Simulation summary

orthorhombic BeCdS₂ in Pna2₁, orthorhombic, (210) slab / r2SCAN+rVV10 / surface energy: 0.64 J m⁻²